DFT results

Crystal	Symmetry	Functional	Energy of formation [eV per atom]
pyrochlore Y2V2O7	-	r2SCAN	-3.2
orthorhombic GeSeS	I212121	r2SCANh	-0.4
tetragonal KPd2Pb2	I4/mmm	r2SCAN	-0.3
NaCd4P3	R-3m	r2SCAN+rVV10	-0.2